Calculated properties

| crystal | space group | case | functional | remark | result |
|---|---|---|---|---|---|
| tetragonal AlMoTi2 (110) | P4/mmm | 13.7 Å thick | HSEsol+SOC | doubtful: it includes the strain energy of another functional's geometry | surface energy σ 2.54 J/m2 |
| tetragonal AlCu5P | P4/mmm | Te_P, 1/4 substitution | r²SCAN | - | DOS within ~0.4 eV of E_F 0.309 states/eV per atom |
| triclinic cupric tungstate (110) | - | 3.4 Å thick | r²SCAN | not the ground state | conduction band minimum below the vacuum level 6.12 eV |
| MgHf2In3 | P4/mmm | - | PET-OMAD-S (machine-learned potential) | - | shear modulus (VRH average) 18.10 GPa; Young's modulus (Voigt–Reuss–Hill average) 49.99 GPa; C11 108.5 GPa; C12 33.96 GPa; C13 56.11 GPa; C33 131.6 GPa |
| orthorhombic PbCoCu2Se4 | Fmm2 | - | optB88-vdW | - | calculated band gap 0.00 eV |
| SrPt5Sb | P-1 | neutral Sr vacancy (18-fold site), 42-atom cell, from the pure elements | r²SCAN | - | formation energy E_f 4.35 eV |
| tetragonal Tl2MgSiTe4 (100) | I-42m | 16.7 Å thick | TM | - | E_vac − E_VBM 5.49 eV |
| tetragonal YCaS2 (110) | P4/mmm | 11.0 Å thick | r2SCAN+rVV10 | - | DOS within ~0.2 eV of E_F 0.285 states/eV per atom |
| Mg4Se2IBr3 | Cm | - | PET-OMAD-S+D3(BJ) (machine-learned potential) | - | shear modulus (VRH average) 19.62 GPa; Young's modulus (Voigt–Reuss–Hill average) 49.40 GPa; ω_max(Γ) of the simulation cell 329.0 cm-1; mixing energy relative to Mg2SeI2 and Mg2SeBr2 in the P-3m1 structure 3.005 meV atom⁻¹; ν_H 0.259 |
| orthorhombic Ga5CrTi6 (001) | Immm | 6.0 Å thick | r²SCAN | doubtful | net magnetic moment μ 0.18 μ_B/atom |
| ZrSn2Se6 | R-3 | sheet, 1 layer | rVV10 | - | cleavage energy E_cl 0.37 J/m2 |
| tetragonal Al12Mo2NbTi | I4/mmm | Nb_Al^× (next to 8 Al, 2 Mo, 1 Nb and 1 Ti), 32-site supercell | PBEsol | - | DOS within ~0.4 eV of E_F 0.416 states/eV per atom |
| monoclinic Mg2Ba3As4 | C2/m | - | HSE06 | - | calculated band gap 0.20 eV |
| zinc-blende GaP | F-43m | Se substituting for Ga, 12.5% Se | AM05 | doubtful | net spin magnetisation per cell 0.001 Bohr magnetons; maximum site-projected spin moment 0.000 Bohr magnetons |
| orthorhombic TaTiB3 | Cmcm | Ta_Ti^×, 50-site supercell | r²SCAN | - | mean radial displacement of the defect's first coordination shell (positive outward) 0.018 angstrom; displacement d_max of the most displaced host atom 0.021 angstrom |
| RbLiH2Cl4 | I222 | - | PET-MAD-S 1.6 (machine-learned potential) | - | cell volume per atom 23.1 A^3/atom |